DFT results

[AM05] CaScAg₂Ge₂ (space group P3̄m1, no. 164): DOS within ~0.2 eV of E_F = 0.421 states/eV per atom
[mBEEF] Sc₃SiS₂ (space group Immm, no. 71), -1% biaxial strain in the (001) plane: DOS within ~0.2 eV of E_F = 0.287 states/eV per atom
[r2SCAN-L] Co₂ScO₆ (space group P3̄1m, no. 162), on the lattice of Co2BiO6: DOS within ~0.2 eV of E_F = 0.615 states/eV per atom, spin polarization near the Fermi level = -99.73 %, maximum local spin moment = 0.741 μB
[r2SCAN-L] W₂B₃ (space group Imm2, no. 44), +1% biaxial strain in the (100) plane: DOS within ~0.2 eV of E_F = 0.269 states/eV per atom
[optB88-vdW] TiTe3 (space group P21/m), +1.5% uniaxial strain along [100]: DOS within ~0.2 eV of E_F = 0.363 states/eV per atom
[PBEsol+SOC] Ni (nickel) (space group Fm3̄m, no. 225), +1% biaxial strain in the (110) plane: DOS within ~0.2 eV of E_F = 1.695 states/eV per atom, maximum local spin moment = 0.612 μB, largest magnitude of the atomic orbital moment μ_L = 0.046 μB [expt.: unstrained Ni (fcc, Fm-3m): ordered moment = 0.6 μB (for Ni, 0 K, neutron diffraction)]
[HSEsol+SOC] Lu₂GaSi₂ (space group Immm, no. 71): DOS within ~0.2 eV of E_F = 0.357 states/eV per atom
[PBEsol] La₃YIn₄ (space group P4/mmm, no. 123), +3% uniaxial strain along [100]: DOS within ~0.2 eV of E_F = 0.569 states/eV per atom, strain energy per atom = 1.587 meV/atom, uniaxial stress σ (positive in tension) = 0.508 GPa
[PBEsol] L12 TiCo₃ (space group Pm3̄m, no. 221), -1.5% biaxial strain in the (110) plane (remark: doubtful): DOS within ~0.2 eV of E_F = 1.302 states/eV per atom, strain energy per atom = -1.251 meV/atom
[TM] Nb2WCo4Ni (space group Pmmm): DOS within ~0.2 eV of E_F = 0.893 states/eV per atom
[HSE06] Co₃AgAl₄ (space group P4/mmm, no. 123), at 1.5 GPa (remark: doubtful: the k-mesh, or the interpolation on it, may be too coarse): DOS within ~0.2 eV of E_F = 0.268 states/eV per atom
[r2SCAN+D3(BJ)] MgCuAgZn₆ (space group Cm, no. 8), +1.5% biaxial strain in the (010) plane, other dimensions held: DOS within ~0.2 eV of E_F = 0.259 states/eV per atom
[r2SCAN+D3(BJ)] CuAl₈ (space group I4/mmm, no. 139): DOS within ~0.2 eV of E_F = 0.302 states/eV per atom
[r2SCAN-L] Sc₅SeS₄ (space group Immm, no. 71), -1% uniaxial strain along [100]: DOS within ~0.2 eV of E_F = 0.583 states/eV per atom
[HSE06] ZrNiSi3 (space group P2/m): DOS within ~0.2 eV of E_F = 0.152 states/eV per atom
[MS-B86bl] Ca₃Mg (space group Cmcm, no. 63), -0.75% uniaxial strain along [001]: DOS within ~0.2 eV of E_F = 1.070 states/eV per atom
[WC] PtCu₅Al₄ (space group P3m1, no. 156), -3.6% biaxial strain in the (0001) plane (remark: doubtful): DOS within ~0.2 eV of E_F = 0.297 states/eV per atom
[r2SCAN] LaHg2Cd (space group Fm-3m) (remark: doubtful): DOS within ~0.2 eV of E_F = 0.377 states/eV per atom, average Fermi velocity = 9.657 10⁵ m/s
[LDA] Ga₄NAs₃ (space group Cm, no. 8), at 5 GPa: DOS within ~0.2 eV of E_F = 0.050 states/eV per atom
[LDA] CaFeSb2 (space group P4/nmm), at 3 GPa: DOS within ~0.2 eV of E_F = 0.714 states/eV per atom, maximum local spin moment = 1.027 μB, E_MCA/V (easy axis positive) = -0.288 MJ/m³, local orbital moment on the most magnetic species = 0.080 μB
[HSE06] V4InC2As (space group P-6m2): DOS within ~0.2 eV of E_F = 0.445 states/eV per atom, G_VRH = 122.0 GPa, Hill-averaged Young's modulus = 302.2 GPa, c11 = 329.7 GPa, c12 = 91.04 GPa, c13 = 142.0 GPa
[HSE06] Pd₂CuGa (space group P4/mmm, no. 123), -0.8% biaxial strain in the (001) plane: DOS within ~0.2 eV of E_F = 0.151 states/eV per atom, average Fermi velocity = 7.097 10⁵ m/s, strain energy per atom = 1.120 meV/atom, mean in-plane stress σ_∥ (positive = tensile) = -1.551 GPa
[optPBE-vdW] CaMgIn₂Al (space group I4̄m2, no. 119): DOS within ~0.2 eV of E_F = 0.257 states/eV per atom
[vdW-DF3-opt2] In₂AgAu₃Sn₃ (space group P3m1, no. 156) (remark: doubtful): DOS within ~0.2 eV of E_F = 0.309 states/eV per atom
[PBEsol+SOC] CeSeF (space group P6₃/mmc, no. 194), on the lattice of CeSF: DOS within ~0.2 eV of E_F = 2.850 states/eV per atom, maximum local spin moment = 0.783 μB, largest magnitude of the atomic orbital moment μ_L = 0.854 μB
[HSE06] TiGaBr₆ (space group R3̄, no. 148): DOS within ~0.2 eV of E_F = 0.221 states/eV per atom, G_VRH = 18.34 GPa, Hill-averaged Young's modulus = 42.62 GPa, c11 = 38.73 GPa, c12 = 3.49 GPa, c13 = 14.09 GPa
[LDA] CrPTe₃ (space group C2/m, no. 12), -2% biaxial strain in the (001) plane: DOS within ~0.2 eV of E_F = 0.321 states/eV per atom, spin polarization near the Fermi level = 9.78 %, maximum local spin moment = 3.237 μB
[rev-vdW-DF2] Ti2Pd3NiGe3 (space group Amm2), -1.5% biaxial strain in the (001) plane: DOS within ~0.2 eV of E_F = 0.944 states/eV per atom
[r2SCAN+rVV10] Cr₈Pt (space group I4/mmm, no. 139): DOS within ~0.2 eV of E_F = 0.988 states/eV per atom
[r2SCAN+rVV10] CrB (chromium monoboride) (space group Cmcm, no. 63), +4.5% shear strain between [001] and [100]: DOS within ~0.2 eV of E_F = 0.600 states/eV per atom, average Fermi velocity = 3.639 10⁵ m/s, strain energy per atom = 15.74 meV/atom, shearing stress (τ) = 13.70 GPa
[r2SCAN] Sc₂CuGa₃ (space group P3m1, no. 156): DOS within ~0.2 eV of E_F = 0.198 states/eV per atom, G_VRH = 69.46 GPa, Hill-averaged Young's modulus = 167.3 GPa, c11 = 195.8 GPa, c12 = 69.79 GPa, c13 = 44.80 GPa
[PBEsol] Cu₃In₂Sb (space group P4/mmm, no. 123): DOS within ~0.2 eV of E_F = 0.350 states/eV per atom